Calculated properties

We ran HSE06//r2SCAN+rVV10 on the removal of one surface atom as SiCl4(g) on α-quartz SiO2(0001) surface bearing 9.7 geminal silanols per nm², with 3.5 OH per nm² then replaced by Cl (lateral cell area of 1.44 nm²) (remark: not checked against measurements; an upper bound) and found that its removal energy (at the easiest site found, with any ligands taken from the surface) is 7.07 eV.
We ran r2SCAN+rVV10 on the removal of one surface atom as Al(g) on O adsorbed on clean Al(111), coverage 1.2 nm⁻² (lateral cell area of 0.83 nm²) (remark: not checked against measurements; an upper bound) and found that its removal energy (at the easiest site found, with any ligands taken from the surface) is 4.80 eV.
When the removal of one surface atom as RuCl3(g) on initially bare Ru(0001), after adsorbing 15.9 Cl per nm² (0.76 nm² cell) is calculated with r2SCAN+rVV10 (remark: not checked against measurements; a rebuilt layer, which a real surface needn't reach; an upper bound), the removal energy (at the easiest site found, with any ligands taken from the surface) is 1.31 eV.
When the removal of one surface atom as SiH4(g) on initially bare Si(111), with adatoms and rest atoms (2×2), after adsorbing 15.6 H per nm² (1.53 nm² cell) is calculated with RPBE//r2SCAN+rVV10 (remark: not checked against measurements; a rebuilt layer, which a real surface needn't reach; an upper bound), the removal energy (at the easiest site found, with any ligands taken from the surface) is 0.22 eV.
We ran RPBE//r2SCAN+rVV10 on the removal of one surface atom as H2O(g) on (0001) surface of fluorinated α-Al2O3, 15.3 bridging fluorine atoms per nm², with a further 4.4 HF per nm² adsorbed (lateral cell area of 1.37 nm²) (remark: not checked against measurements; a rebuilt layer, which a real surface needn't reach; an upper bound) and found that its removal energy (at the easiest site found, with any ligands taken from the surface) is 0.85 eV.
We ran r2SCAN+rVV10 on the removal of one surface atom as SiF(g) on initially bare Si0.5Ge0.5(100), with buckled dimers (p(2×2)), after adsorbing 3.3 HF per nm² (lateral cell area of 1.23 nm²) (remark: not checked against measurements; an upper bound; one random arrangement of the alloy) and found that its removal energy (at the easiest site found, with any ligands taken from the surface) is 5.71 eV.
We ran r2SCAN+rVV10 on the removal of one surface atom as TiF4(g) on initially bare rutile TiO2(110), after replacing 5.2 O per nm² by 2 F each (1.15 nm² cell) (remark: not checked against measurements; an upper bound; sensitive to the slab's thickness) and found that its removal energy (at the easiest site found, with any ligands taken from the surface) is 4.12 eV.
When the removal of one surface atom as Cu(g) on H adsorbed on clean Cu(100), coverage 11.8 nm⁻² (lateral cell area of 1.01 nm²) is calculated with rev-vdW-DF2//r2SCAN+rVV10 (remark: not checked against measurements; an upper bound), the removal energy (at the easiest site found, with any ligands taken from the surface) is 3.82 eV.
We ran HSE06//r2SCAN+rVV10 on the removal of one surface atom as ZrF4(g) on fluorinated monoclinic-phase ZrO2(-111) in a rearranged configuration with surface fluorine, at an adsorbed HF loading of 1.5/nm² (lateral cell area of 1.33 nm²) (remark: not checked against measurements; an upper bound) and found that its removal energy (at the easiest site found, with any ligands taken from the surface) is 1.70 eV.
When the removal of one surface atom as CO2(g) on initially unpassivated, dimerized diamond (100) in the symmetric (2×1) structure, after adsorbing 4.0 oxygen atoms per nm² (lateral cell area of 1.01 nm²) is calculated with HSE06//r2SCAN+rVV10 (remark: not checked against measurements; a rebuilt layer, which a real surface needn't reach; an upper bound; r2SCAN+rVV10's magnetism here may be an artefact), the removal energy (at the easiest site found, with any ligands taken from the surface) is 1.43 eV.
When the removal of one surface atom as H2O(g) on reconstructed, initially bare β-Ga2O3(010) surface with 15.3 HF/nm² adsorbed (lateral cell area of 1.37 nm²) is calculated with HSE06//r2SCAN+rVV10 (remark: not checked against measurements; a rebuilt layer, which a real surface needn't reach; an upper bound), the removal energy (at the easiest site found, with any ligands taken from the surface) is 0.66 eV.
When the removal of one surface atom as CoF3(g) on initially bare CoSi2(111), ending in a Si-Co-Si trilayer, after adsorbing 16.4 F per nm² (lateral cell area of 1.10 nm²) is calculated with rev-vdW-DF2//r2SCAN+rVV10 (remark: not checked against measurements; a rebuilt layer, which a real surface needn't reach; an upper bound; r2SCAN+rVV10's magnetism here may be an artefact), the removal energy (at the easiest site found, with any ligands taken from the surface) is 6.58 eV.
When the removal of one surface atom as ZnBr2(g) on originally adsorbate-free amorphous InGaZnO4 following oxygen-to-bromine exchange (1.7 O removed per nm², 2 Br added per O removed) (lateral cell area of 1.16 nm²) is calculated with HSE06//r2SCAN+rVV10 (remark: not checked against measurements; an upper bound; one patch of a glass that a learned potential made), the removal energy (at the easiest site found, with any ligands taken from the surface) is 2.47 eV.
When the removal of one surface atom as HfF4(g) on amorphous HfO2 surface with a starting OH density of 6.7 nm⁻², of which 3.3 nm⁻² has been replaced by fluorine (lateral cell area of 1.20 nm²) is calculated with RPBE//r2SCAN+rVV10 (remark: not checked against measurements; a rebuilt layer, which a real surface needn't reach; an upper bound; one patch of a glass that a learned potential made), the removal energy (at the easiest site found, with any ligands taken from the surface) is 2.78 eV.
When the removal of one surface atom as NH3(g) on initially clean AlN(10-10) with 3.2 adsorbed HCl molecules per nm² (lateral cell area of 0.93 nm²) is calculated with RPBE//r2SCAN+rVV10 (remark: not checked against measurements; an upper bound), the removal energy (at the easiest site found, with any ligands taken from the surface) is 4.83 eV.
We ran RPBE//r2SCAN+rVV10 on the removal of one surface atom as H2O(g) on fluorinated (0001) face of wurtzite-phase ZnO carrying 5.6 bridging fluorine atoms per square nanometer, after adsorbing 1.8 molecules of HF per square nanometer (lateral cell area of 1.08 nm²) (remark: not checked against measurements; a rebuilt layer, which a real surface needn't reach; an upper bound; the polar slab has an unscreened field) and found that its removal energy (at the easiest site found, with any ligands taken from the surface) is 1.49 eV.